Crystal; Symmetry; System; Method; Result
rhombohedral barium metatitanate; -; bromine substituting for oxygen; DD-RSH-CAM; "nearest-neighbor Br-Ti distance (charge state +1) 2.42 Å; Br displacement from the ideal lattice site, charge state +1 0.08 Å; nearest-neighbor Br-Ti distance (charge state 0) 2.42 Å; Br displacement from the ideal lattice site, charge state 0 0.07 Å"
tetragonal PbTiO3; P4mm; Br on O's site, on the 1b site with 1 Ti neighbours at a mean 1.76 Å; r2SCAN; "nearest-neighbor Br-Ti distance (charge state 0) 2.48 Å; Br displacement from the ideal lattice site, charge state 0 0.01 Å"